Simulation summary

Q: What does PBEsol give for the band of the bend of OH bonded to Hf (mixed with the torsion of OH bonded to Hf; one mode per cell) at the reacting site after the step O-HfBr3* + H2O → O-HfBr2(OH)* + HBr (earlier: HfBr4 binds at O-H and loses Br as HBr) on α-cristobalite SiO2(101) with a single-silanol density of 4.9 nm⁻² (1.6 nm² surface cell) (remark: not checked against measurements; the product may have lower forms; less sure, as it couples to atoms that were held)?
A: The IR intensity per cell from the dynamic dipole normal to the surface is 37 km/mol.

Task: estimate the TASK result for interstitial C near the a-HfO2/a-InGaZn4O7 interface (0.4 Å into amorphous HfO2 from interface 2, bonded to 3 O at charge +4 and to 2 O + 1 Zn at charge +2) (remark: one site in one model; not converged with the cell's size; its depth differs with its charge; the same calculation in HSE06 missed its lab check).
Answer: Hubbard U of the defect level, U_eff, with q = +3 as the middle charge state -2.54 eV

Q: What does PBEsol on HSE06 geometries give for the Zn_Al–N_O pair in corundum (Al2O3) (charge +1, spin 1/2, about C1 symmetry, nucleus: Al with 5 O at 1.85 to 1.96 Å and 1 N at 1.94 Å, 1.94 Å from the atom with the most spin) (remark: this charge is never the stable one; the isotropic part lacks core polarization)?
A: The a_iso(²⁷Al) is -10.1 MHz and the ²⁷Al dipolar hyperfine coupling b (A∥ = a_iso + 2b) is 2.03 MHz.

Q: What does HSE06 ΔSCF on r2SCAN geometries give for an O atom (neighbours Zn at 1.88 Å (which has 4 O), Ga at 1.88 Å (4 O), Zn at 2.07 Å (3 O), Zn at 2.25 Å (4 O); 2.67 Å from the defect) at interstitial H (charge -1; as H on metal; nearest metals Zn at 1.6 Å, Zn at 1.8 Å, Ga at 2.9 Å, Zn at 3.2 Å and Zn at 3.3 Å) in amorphous Ga-Zn oxide (Ga:Zn = 1:1) (remark: not checked against measurements; a learned potential made the glass; usually not the lowest form at this charge; without the cell's charged background, about 0.2 eV higher per unit of positive charge)?
A: The O 1s core-level binding energy shift relative to the O average in the defect-free film is -0.46 eV.

Q: What does HSE06-D3(BJ)//r2SCAN+rVV10 give for the etch step (*Si)2(*SiF)SiF + H2O(g) → (*Si)2SiF(OH) + *SiHF (H2O breaking the Si-Si dimer bond) on F/Si(100)-(2×1) with F-Si-Si-F dimers (cell area 1.18 nm²) (remark: not checked against measurements)?
A: The adsorption energy ΔE_ads of the unreacted species (more negative = more strongly bound) is -0.52 eV.

Task: estimate the HSE06 ΔSCF on r2SCAN geometries result for an O atom (neighbours Ga at 1.75 Å (which has 3 O), Ga at 1.81 Å (4 O); 2.66 Å from the defect) at an O vacancy (charge +2; the missing O was bonded to 3 Ga; nearest metals Ga at 2.4 Å, Ga at 2.5 Å, Ga at 2.7 Å, Ga at 3.1 Å and Ga at 3.7 Å) in Ga2O3 in the amorphous state (remark: not checked against measurements; a learned potential made the glass; includes a lasting rearrangement of the glass; without the cell's charged background, about 0.2 eV higher per unit of positive charge).
Answer: O 1s core-level binding energy shift relative to the O average in the defect-free film -0.63 eV

Task: estimate the LAK on r2SCAN geometries result for a Ga atom (bonded to 4 O; 2.81 Å from the defect) at an O vacancy holding two H (charge +2; as one H on metal and a hydroxyl; the missing O was bonded to 3 Ga; nearest metals Ga at 1.5 Å, Zn at 2.9 Å, Ga at 3.0 Å, Ga at 3.0 Å and Ga at 3.0 Å) in amorphous In-Ga-Zn oxide (In:Ga:Zn = 1:4:1) (remark: such values missed their lab check; a learned potential made the glass; includes a lasting rearrangement of the glass).
Answer: ⁷¹Ga NMR quadrupolar coupling parameter C_Q 17.3 MHz

Q: What does HSE06 on r2SCAN geometries give for a Zn atom (bonded to 4 O; 2.36 Å from the defect) at an O vacancy holding two H (charge 0; as two H on metals; the missing O was bonded to 3 In and 1 Zn; nearest metals In at 2.0 Å, Zn at 2.1 Å, In at 2.2 Å, In at 2.3 Å and Zn at 3.6 Å) in amorphous InGaZnO_x (In/Ga/Zn molar ratio 2/1/2) (remark: such values missed their lab check; a learned potential made the glass)?
A: The ⁶⁷Zn quadrupolar coupling constant C_Q is -23.5 MHz.

Q: What does LAK on r2SCAN geometries give for an In atom (bonded to 5 O; 3.94 Å from the defect) at an O vacancy holding one H (charge -1; as H on metal; the missing O was bonded to 4 In; nearest metals In at 1.8 Å, In at 1.9 Å, In at 2.1 Å, In at 2.8 Å and Ga at 3.7 Å) in amorphous In-Ga-Zn oxide (In:Ga:Zn = 5:1:3) (remark: such values missed their lab check, which had only other elements; a learned potential made the glass; it may ionize in a larger cell; metals trap two of the electrons, and in HSE06 such forms are almost never as stable as charge +1)?
A: The ¹¹⁵In NQCC (C_Q) is -312 MHz.

Q: What does r2SCAN+rVV10//rev-vdW-DF2 give for the reaction CH3OH* → CH2OH* + H* on Ir(111) precovered with 2.9 PF3 per nm² (1.03 nm² cell) (remark: not checked against measurements)?
A: The reaction energy for separately adsorbed reactants and products is -0.27 eV.

Q: What does HSE06 on r2SCAN+rVV10 geometries give for sodium and aluminum co-doped ZnO, hexagonal BN-like polymorph with planarity enforced, 25% and 25% of cation sites respectively (stress-free, Zn24Na12Al12O48 SQS supercell, one configuration) (remark: this method missed its lab check)?
A: The calculated band gap Eg (counting any defect levels) is 2.6 eV.

Q: What does r2SCAN with semicore states give for an O atom (bonded to 3 In and 1 Zn at 2.02 to 2.30 Å) in amorphous In-Ga-Zn oxide (In:Ga:Zn = 10:1:1) (defect-free, quenched sample 6) (remark: such values missed their lab check; a learned potential made the glass)?
A: The C_Q (e²qQ/h) of ¹⁷O is 2.77 MHz.

Q: What does r²SCAN give for S on C's site at the 90° Shockley partial in cubic C in Fd-3m (Burgers vector 1/6⟨112⟩, line along ⟨110⟩, glide plane (111), core structure: glide set, with the double-period reconstruction, one defect per 10.1 Å of line) (remark: this method missed its lab check in Si)?
A: The defect–dislocation interaction energy at EF = Eg/2 above the VBM, attraction counted as positive, charge 0 at the core and +1 in bulk is 4.24 eV, the segregation energy to the dislocation for charge state +2, sign chosen so that positive means attraction is 1.76 eV, the segregation energy to the dislocation for charge state +1, sign chosen so that positive means attraction is 3.24 eV, the segregation energy to the dislocation for charge state 0, sign chosen so that positive means attraction is 5.23 eV and the segregation energy to the dislocation for charge state -1, sign chosen so that positive means attraction is 6.18 eV.

Task: estimate the HSE06 ΔSCF on r2SCAN+rVV10 geometries result for a surface O atom (bonded to 2 Hf, and to Si of the adsorbate; level with the adsorbate-free surface's top heavy atom) beside intact adsorbed trisilylamine on bare monoclinic HfO2(-111) (coverage 0.76 per nm²) (remark: its lab check passed, but had no case like this; at best metastable, as a reacted form is lower).
Answer: O 1s BE (vs. E_vac of the adsorbate-free surface, one-point calibration to experiment) 535.87 eV and O 1s chemical shift referenced to the substrate's own O 1s line 0.38 eV

Q: What does binary-encounter-Bethe (BEB) theory on G0W0 levels//ωB97X-D3(BJ) give for gaseous Zr(CH2tBu)Cl3 (name: trichloro(neopentyl)zirconium) (remark: not checked against measurements)?
A: The electron-impact total ionization cross section (TICS) at 10 eV is 0.0239 Å², the electron-impact total ionization cross section (TICS) at 12 eV is 0.367 Å², the electron-impact total ionization cross section (TICS) at 15 eV is 3.77 Å², the electron-impact total ionization cross section (TICS) at 20 eV is 10.8 Å², the electron-impact total ionization cross section (TICS) at 30 eV is 20.3 Å² and the electron-impact total ionization cross section (TICS) at 50 eV is 27.6 Å².

Q: What does harmonic transition-state theory on rev-vdW-DF2 give for SiCl3F(ads) → SiCl2F(ads) + Cl(ads) on C54-TiSi2(131) (Si/Ti termination, a < b < c) (remark: this method missed its lab check on barriers)?
A: The 200 °C forward rate constant, log10(k/s⁻¹) is 10.1, the 300 °C forward rate constant, log10(k/s⁻¹) is 10.5, the 400 °C forward rate constant, log10(k/s⁻¹) is 10.9, the log10(k_rev/s⁻¹) at 300 °C, per site at unit coverages is -11.3 and the log10 of the reactive sticking probability at 300 °C is -0.2.

Q: What does r²SCAN give for grain-boundary diffusion of H along the (10-11)[1-210] symmetric tilt boundary of hcp Ti (remark: this method missed its lab check)?
A: The hydrogen interstitial migration energy in the [1-210] direction is 0.43 eV and the hydrogen interstitial migration energy in the [10-1-2] direction is 0.58 eV.

Task: estimate the G0W0@ωB97X-D3(BJ)//ωB97X-D3(BJ) result for gaseous GeMe3(CF3) (name: trimethyl(trifluoromethyl)germane).
Answer: ionisation energy of occupied level 7, counted from the highest, degenerate levels grouped 14.8 eV, ionisation energy of occupied level 8, counted from the highest, degenerate levels grouped 15.2 eV, ionisation energy of occupied level 9, counted from the highest, degenerate levels grouped 16.2 eV, ionisation energy of occupied level 10, counted from the highest, degenerate levels grouped 16.3 eV, ionisation energy of occupied level 11, counted from the highest, degenerate levels grouped 19.2 eV and ionisation energy of occupied level 12, counted from the highest, degenerate levels grouped 19.4 eV

Task: estimate the optB88-vdW//rev-vdW-DF2 result for the reaction Si3H8* → SiH3SiHSiH3* + H* on Si-terminated IrSi(011) (axes b < a < c) precovered with 4.4 PF3 per nm² (1.57 nm² cell) (remark: the same calculation in rev-vdW-DF2 missed its lab check on clean surfaces' barriers; it binds differently on the clean surface; the clean surface's value is doubtful).
Answer: transition-state destabilisation relative to the clean surface, both energies referenced to the gas (positive = less stable) 1.38 eV

Task: estimate the RPBE result for clean ZrN(100) with adsorbed PH3 (molecularly adsorbed at 0.73 per nm²) (remark: the program warned about an electronic state).
Answer: shortest P_ads–Zr_surf bond distance 2.88 Å

Task: estimate the PBEsol ΔSCF on r2SCAN+rVV10 geometries result for an N atom (bonded to 2 C, and to Ta of the surface) of intact adsorbed pyridine on a-Ta2O5 (4.7 OH/nm²) (θ = 0.79 nm⁻²) (remark: its lab check passed, but had no case like this; one small patch, and a learned potential made the glass; the surface is metastable, as it has a lower form).
Answer: N 1s BE (vs. E_vac of the adsorbate-free surface, one-point calibration to experiment) 404.44 eV

Task: estimate the r²SCAN result for Sn at the Σ7 (0001) twist grain boundary in hcp Ru (substituting for Ru, 0.75 solute atoms per nm²).
Answer: minimum Sn–Ru separation 2.64 Å, Bader charge of the Sn solute 0.57 e and dilation normal to the GB plane relative to the clean GB 0.03 Å

Q: What does HSE06 give for the H_i–O_As pair in GaAs (charge +1, spin 1/2, about Cs symmetry, nucleus: Ga with 1 H at 2.26 Å and 3 As at 2.43 to 2.45 Å, with the most spin) (remark: this charge is never the stable one)?
A: The atomic spin population (Voronoi partitioning) is 0.304 electrons, the net s-electron spin within the atom's projector augmented-wave sphere is 0.063 electrons, the net p-electron spin within the atom's projector augmented-wave sphere is 0.235 electrons and the integrated d spin density inside the atomic PAW sphere is 0.005 electrons.

Q: What does ωB97X-D3(BJ) give for the vapor-phase conversion of MoH3Cl2 and AlH3 into MoH4Cl and AlH2Cl by exchange of ligands?
A: The bond length r(Mo–Cl) (reactant 1, reacting bond) is 2.22 Å, the BO_Mayer(Mo–Cl) of the reacting bond in reactant 1 is 1.10, the Hirshfeld partial charge on the Mo atom of the first reactant is 0.53 e, the reacting Al-H bond distance in reactant 2 is 1.59 Å, the Al-H Mayer BO (reacting bond, reactant 2) is 0.95 and the Al Hirshfeld charge (reactant 2) is 0.49 e.

Task: estimate the optB86b-vdW on r2SCAN geometries result for the Ge_N defect in trigonal V2N in P-31m (most favorable crystallographically distinct site) (remark: not checked against measurements).
Answer: dissolution energy of Ge with bulk Ge and N2 as reference states 6.44 eV

Q: What does HSE06 ΔSCF give for a Zn atom (bonded to 4 O at 1.88 to 2.08 Å; 2.0 Å from the defect's centre; 1.1 Å into the amorphous InGaZnO4 from the interface) at an O vacancy (charge +2; 2.2 Å into the amorphous InGaZnO4 from the interface) in a stack of non-crystalline SiO2 layer over a non-crystalline InGaZnO4 underlayer (remark: atoms' shifts narrowly missed their lab check; one small model of the interface; includes a wider rearrangement of the stack; an unsure alignment; the defect has rebonded away from its first site)?
A: The Zn 2p chemical shift relative to the same atom in the absence of the defect is 0.15 eV.

Q: What does r²SCAN give for an O atom (bonded to 1 In and 2 Ga; 2.83 Å from the defect) at an O vacancy (charge +2; the missing O was bonded to 2 In and 2 Ga; nearest metals In at 2.0 Å, Ga at 2.3 Å, Ga at 2.4 Å, In at 2.5 Å and In at 3.5 Å) in non-crystalline In-Ga oxide of metal composition In:Ga = 1:2 (remark: not checked against measurements; a learned potential made the glass; without the cell's charged background, about 0.2 eV higher per unit of positive charge; with the core hole its sign may differ)?
A: The initial-state chemical shift of the O 1s binding energy from its mean in the defect-free film is 0.33 eV and the initial-state O 1s core-level shift (CLS) from the same atom's binding energy in the pristine structure is 0.01 eV.

Task: estimate the HSE06 on r2SCAN geometries result for an O atom (bonded to 2 Ga and 2 Zn; 2.96 Å from the defect) at an O vacancy (charge +2; the missing O was bonded to 3 Ga; nearest metals Ga at 2.0 Å, Ga at 2.2 Å, Ga at 2.2 Å, Ga at 3.1 Å and Ga at 3.6 Å) in non-crystalline Ga-Zn oxide of metal composition Ga:Zn = 5:1 (remark: such values missed their lab check; a learned potential made the glass; the sign means little, as η is near 1).
Answer: C_Q (e²qQ/h) of ¹⁷O 3.71 MHz

Task: estimate the r2SCAN+rVV10 result for a supported cluster of 5 iron atoms on bare β-Si3N4(0001) (lowest-energy isomer identified, without surface reaction) (remark: this method missed its lab check; the surface is metastable, as it has a lower form).
Answer: binding energy per atom relative to isolated adatoms (positive = bound) -0.42 eV, E_f/atom, referenced to the bulk metal 0.47 eV, average binding energy per atom of the supported cluster, free-atom reference (positive = bound) 4.41 eV and fragmentation energy into adsorbed clusters of 3 and 2 atoms -1.11 eV

Task: estimate the ωB97X-D3(BJ) result for gaseous Hf(NH2)4.
Answer: μ 0.00 D

Q: What does PBEsol give for hexagonal Co in P6_3/mmc (constant hydrostatic P = −2 GPa, tension ∥ [0001], other σij relaxed, σ and ε referenced to the state under P alone) (remark: past the first instability in PBEsol)?
A: The minimum eigenvalue of the acoustic tensor at 12.5% tensile strain is 33.6 GPa and the minimum eigenvalue of the acoustic tensor at 20% tensile strain is -1.2 GPa.

Task: estimate the RPBE on r2SCAN geometries result for the Mo_Rh defect in cubic RhAl in Pm-3m (rich limits from the elemental reference phases or the onset of spontaneous vacancy formation, neglecting secondary compound phases) (remark: not checked against measurements).
Answer: dissolution energy of Mo from bulk Mo (Rh-rich) 1.82 eV and dissolution energy of Mo from bulk Mo (Al-rich) 0.23 eV